First-principles data

* Sr2CuP2O8 (space group C2/m), neutral O(i) center, simulation box of 26 atoms: HSE06 hybrid DFT (remark: not the ground state; doubtful) calculated largest energy gap near the Fermi level 3.383 eV
* 2H-silver aluminium oxide: DD-RSH-CAM calculated largest energy gap near the Fermi level 3.629 eV, calculated gap between the highest occupied and lowest unoccupied levels 3.629 eV [expt.: AgAlO2 (β, cristobalite type): band gap 2.83 eV]